Crystal	Space group	System	Theory	Remark	Result
Pt2RbSe3	#166	Br_Se, substituted fraction x = 1/12	optPBE-vdW	doubtful: it includes the strain energy of another functional's geometry	substitution energy 0.42 eV
TiHfTaSe6	Cm	sheet, 1 layer	optB88-vdW	-	theoretical E_gap 0.00 eV
SrTe3(100) surface	#113	d_slab = 3.9 Å	DFT-HSE06	-	electron affinity χ 3.62 eV
Cu2Pt3Ca	#191	neutral Ca_i, calculated in a cell of 36 atoms	DFT-r2SCAN	-	largest displacement of a host atom 0.970 Å
CaLi2Ge(110) surface	#225	d_slab = 6.9 Å	r2SCAN+D3(BJ)-ATM	-	surface energy per unit area 1.01 J m-2
IrCoNiAl3	Amm2	(010) surface, 6.2 Å film	DFT-PBEsol	-	surface energy per unit area 1.99 J m-2
α-silver metavanadate(001) surface	-	d_slab = 7.9 Å	HISS	-	electron affinity χ 4.43 eV
AuPdSc2	#123	-	MS-PBEl	doubtful	D(E) averaged from about 0.2 eV below to about 0.2 eV above E_F 0.581 states/eV per atom